| Compound | Space group | Theory | Result |
|---|---|---|---|
| BiAsO₃ | P2₁/c | r2SCAN shifted to the HSE06 gap | RI (long-wavelength limit) 2.20; electronic contribution to the dielectric constant 4.86; real refractive index (589 nm) 2.30; Δn (long-wavelength limit) 0.055; birefringence Δn at 589 nm 0.064; reciprocal dispersive power 17 |
| CaPd₂SiAs | I4mm | r2SCAN | average Bader volume per Ca atom 13.4 Å³; average Bader volume per Pd atom 19.6 Å³; average Bader volume per Si atom 14.3 Å³; average Bader volume per As atom 22.9 Å³ |
| C7H8N6O2S | P-1 | r2SCAN+rVV10 | formation energy relative to the convex hull 335 meV atom⁻¹; cohesive energy of the solid 4.65 eV atom⁻¹; density ρ 1.69 g/cm³ |
| La₂HfFe₉ | R3̄m | r2SCAN | Fe–Fe nearest-neighbor distance 2.45 angstrom; first-neighbor distance r(Hf–Fe) 2.92 angstrom; first-neighbor distance r(La–Fe) 2.99 angstrom |
| NaTiSe₂ | R3̄m | r2SCAN | Pugh's ductility index (B/G) 1.53; v_l 4.65 km/s; sound velocity v_T (shear mode) 2.75 km/s; mean sound velocity v_m 3.04 km/s; T_D 327 K; minimum lattice thermal conductivity 0.74 W m⁻¹ K⁻¹ |
| MgTi4Zn5 | P4/mmm | r2SCAN | G-modulus 62.4 GPa; Young modulus 155 GPa; Poisson's ratio σ 0.24; density ρ 5.76 g/cm³; bulk modulus −V(∂P/∂V) 101 GPa; A^U 1.2 |
| Sr₃TiV₂O₉ | C2 | r2SCAN+U shifted to the HSE06 gap | RI (long-wavelength limit) 2.34; electronic contribution to the dielectric constant 5.49; real refractive index (589 nm) 2.54; Δn (long-wavelength limit) 0.064; birefringence Δn at 589 nm 0.109; absorption threshold for vertical transitions at α = 1 μm⁻¹ 2.79 eV |
| Na2MgHfO4 | P2/m | r2SCAN | a-axis hole effective mass 1.0 m₀; effective mass of holes in the b direction 5.9 m₀; m_h* (⊥ ab plane) 13 m₀ |